Simulation summary

Within HSE06, Fe on Zn's site in wurtzite ZnO [P63mc] (charge +1, spin 5/2, about C3v symmetry, nucleus: Zn with 4 O at 1.95 to 2.03 Å, 3.26 Å from the atom with the most spin, mean of 9 alike) (remark: the isotropic part lacks core polarization) is found to have an isotropic ⁶⁷Zn hyperfine coupling a of 0.42 MHz and an axial ⁶⁷Zn hyperfine coupling b (A∥ = a + 2b) of 0.20 MHz.
Within r²SCAN on HSE06 geometries, the (Ge(Si)–Zn(Si)) defect complex in diamond cubic silicon (charge +1, spin 3/2, about C3v symmetry, nucleus: Zn with 3 Si at 2.44 to 2.45 Å and 1 Ge at 2.49 Å, part of the defect and with the most spin) (remark: the ground state is unsure; probably depends on the cell's size; sensitive to the k-mesh; the isotropic part lacks core polarization) is found to have an isotropic ⁶⁷Zn hyperfine coupling a of -13.5 MHz and an axial ⁶⁷Zn hyperfine coupling b (A∥ = a + 2b) of 0.05 MHz.
Ag on Ga's site in InGaZnO4 [P2/m] (Ga and Zn ordered in rows, charge -1, spin 1/2, about Cs symmetry, nucleus: Zn with 5 O at 2.00 to 2.13 Å, 3.12 Å from the atom with the most spin, mean of 2 alike) was studied in DD-PBE0 on HSE06 geometries (remark: the isotropic part lacks core polarization), where its isotropic ⁶⁷Zn hyperfine coupling a equals -4.66 MHz and its axial ⁶⁷Zn hyperfine coupling b (A∥ = a + 2b) equals 0.11 MHz.